{"compound": "Hf1 S6 Sn1 Ti1", "space_group": "#8", "method": "HSE06+D3(BJ)", "calculated band-gap energy [eV]": 1.3}
{"compound": "Se1 Ta3 Te7 W1", "space_group": "#8", "method": "r²SCAN+rVV10", "cell parameter along the c axis [Å]": 27.89, "ρ_calc [g/cm³]": 8.918, "nearest-neighbor distance averaged over all atoms [Å]": 2.751, "average distance from Se to its 3 nearest neighbors [Å]": 2.600}
{"compound": "Al2 Ir2 Ni1 Ru3", "space_group": "#123", "system": "(110) surface plane, 5.8 Å slab", "method": "DFT-HSE06", "density of states within about 0.2 eV of the Fermi energy [states/eV per atom]": 0.645}
{"compound": "Nb1 Ru2 V1", "space_group": "#123", "system": "(110) surface plane, 8.2 Å slab", "method": "HISS", "calculated band-gap energy [eV]": 0.0}
{"compound": "As5 Ga4 In2 P1", "space_group": "#156", "system": "Ge-on-In substitution (Ge_In) (next to 1 As and 3 P), 1 out of 8", "method": "DFT-r2SCAN", "remark": "doubtful", "net spin magnetization integrated over the cell [μ_B]": 0.334, "largest atomic spin magnetic moment [μ_B]": 0.046}
{"compound": "C2 Ca1 Co1 O6", "space_group": "#148", "method": "PBEsol+DMFT", "maximum PM-phase persistent d-shell moment [μ_B]": 2.871, "largest instantaneous d-shell magnetic moment [μ_B]": 2.894}
{"compound": "Hg4SSe2Te", "space_group": "P1", "system": "neutral Se vacancy (site 1 of 2), 32-atom cell, from the pure elements", "method": "vdW-DF2", "remark": "doubtful: it includes the strain energy of another functional's geometry", "defect formation enthalpy ΔH_f [eV]": 0.4}
{"compound": "Mo1 P4 Ta1 W2", "space_group": "#156", "system": "S-on-P substitution (S_P) (next to 3 Mo and 3 W), 1 out of 16", "method": "DFT-r2SCAN", "density of states within about 0.4 eV of the Fermi energy [states/eV per atom]": 0.398}
{"compound": "Au3 Ti1 Zn2", "space_group": "#123", "method": "DFT-r2SCAN", "density of states within about 0.4 eV of the Fermi energy [states/eV per atom]": 0.418, "near-E_F spin polarization [%]": 14.04, "largest atomic spin magnetic moment [μ_B]": 0.832}
{"compound": "Ag1 Ca6 Cu14 Mg1 Zn2", "space_group": "#160", "method": "DFT-r2SCAN", "ρ_calc [g/cm³]": 5.763, "nearest-neighbor distance averaged over all atoms [Å]": 2.665, "cell parameter a [Å]": 5.241, "cell parameter along the c axis [Å]": 50.63, "average distance from Mg to its 12 nearest neighbors [Å]": 2.854, "average distance from Ag to its 12 nearest neighbors [Å]": 2.851}
{"compound": "zinc orthotitanate", "space_group": "#227", "system": "neutral vacant Zn site (Va_Zn), periodic cell with 28 atoms", "experiment": "undoped Zn2TiO4 (cubic inverse spinel, Fd-3m): optical gap 3.44 eV (direct Tauc plot, phase assigned within multiphase powder, diffuse reflectance Tauc plot)", "method": "DFT-HSE06", "calculated largest energy gap near the Fermi level [eV]": 4.472, "calculated energy separation between the highest filled and lowest empty states [eV]": 0.000, "net spin magnetization integrated over the cell [μ_B]": 2, "largest atomic spin magnetic moment [μ_B]": 0.208}
{"compound": "Al1 Fe4 Hf1", "space_group": "#216", "system": "W-on-Hf substitution (W_Hf), 1 out of 4", "method": "DFT-HSE06", "remark": "doubtful: it includes the strain energy of another functional's geometry", "energy of substitution [eV]": 1.4}